β-AlGaO3(100) surface, 17.7 Å thin film / MACE-MPA-0 (machine-learned potential) / surface energy: 0.6 J/m2
AuPt(10-10) surface in R-3m, 4.9 Å thin film / MACE-MPA-0 (machine-learned potential) / surface energy: 1.2 J/m2
ReW2(001) surface in Fmmm, 13.3 Å thin film / PBE (remark: doubtful: it includes the strain energy of another functional's geometry) / surface energy: 3.3 J/m2
Mn3S2Se(010) surface in Immm, 9.8 Å thin film / LDA / surface energy: 0.5 J/m2
Cr2WP3(11-20) surface in P-6m2, 6.2 Å thin film / PBEsol (remark: doubtful) / surface energy: 2.7 J/m2
TiSiO4(010) surface in Cmmm, 12.7 Å thin film / MACE-MPA-0+D3(BJ) (machine-learned potential) / surface energy: 1.1 J/m2
C54 TiSi2 in Fddd, (001) surface, 10.7 Å film / LDA (remark: doubtful: it includes the strain energy of another functional's geometry) / surface energy: 2.3 J/m2
NiPtRu2(110) surface in P4mm, 5.7 Å thin film / WC (remark: doubtful: it includes the strain energy of another functional's geometry) / surface energy: 2.9 J/m2
polar orthorhombic ZrO2(100) surface, 7.9 Å thin film / PBEsol / surface energy: 1.4 J/m2 [expt.: ZrO2 (monoclinic, P21/c): mean surface energy = 1.9 J/m² (surface enthalpy, derived from calorimetric data)]
HfWO4 in Cmmm, (010) surface, 13.9 Å film / LDA (remark: doubtful: it includes the strain energy of another functional's geometry) / surface energy: 1.2 J/m2
In3PAs2 in Imm2, (100) surface, 8.5 Å film / AM05 (remark: doubtful: it includes the strain energy of another functional's geometry) / surface energy: 0.5 J/m2
ordered CdS0.5Se0.25Te0.25(010) surface in Cm, 8.6 Å thin film / PBEsol / surface energy: 0.3 J/m2
argutite (GeO2), (100) slab, 9.0 Å thin film / rigid-ion Morse (force field) / surface energy: 2.1 J/m2
orthorhombic MnYO3(100) surface in Pnma, 11.2 Å thin film / SevenNet-0 (machine-learned potential) / surface energy: 1.0 J/m2
Cu2Ni(111) surface in Fm-3m, 12.7 Å thin film / SevenNet-l3i5 (machine-learned potential) / surface energy: 1.1 J/m2
B2 ScAg in Pm-3m, (110) surface, 14.6 Å film / PBE / surface energy: 1.1 J/m2